Within HSEsol, ZrW2S8 (No. 164) is found to have a theoretical direct band gap of 1.206 eV.